Simulation summary

1. Ga3Al2B3P8 (space group P222), neutral P vacancy (next to 1 B), 32-atom cell: LDA (remark: doubtful) total spin moment per cell 0.000 Bohr magnetons, highest spin magnetic moment among all atomic sites 0.000 Bohr magnetons
2. Hf4Co7Ge6 (space group Im-3m), W substituting for Co (6-fold site), 1 in 14: r²SCAN+rVV10 substitutional energy 0.55 eV
3. GeHfTa(100) surface (space group I4/mmm), 7.7 Å thick layer: r2SCAN electron work function 4.26 eV
4. NSc6Sn2 (space group Fm-3m): PBEsol softest optical mode frequency at q = 0 (negative if unstable) 103.8 cm⁻¹